Computed values

Compound & Space group & Case & Theory & Remark & Result \\
\hline
Fe$_{4}$Pt$_{2}$Pd$_{2}$Ni & C2/m & (100)-oriented surface, 16.1 Å film & DFT-PBEsol & - & work function Φ 4.60 eV \\
Pd$_{3}$In & Pm$\bar{3}$m & (311)-oriented surface, 7.2 Å film & DFT-HSE06 & doubtful: it includes the strain energy of another functional's geometry & surface energy γ 1.35 J m-2 \\